Formula  Space group  Functional  Result
BiSbTe4  P-6m2  rev-vdW-DF2  mean atomic volume 34.2 Å^3/atom
Ni4AgPdSn2  R3m  PBEsol  unit-cell edge length a 4.297 angstrom; length of lattice vector c 21.10 angstrom; mass density 10.14 g/cm3; mean NN distance 2.608 angstrom